compound, symmetry, system, method, mean density of states in a window of roughly ±0.4 eV centred on E_F [states/eV per atom]
Si4CGe3, Pmm2, "Bi substituting for Si (site 8 of 8), 12.5% Bi", DFT-HSE06, 0.170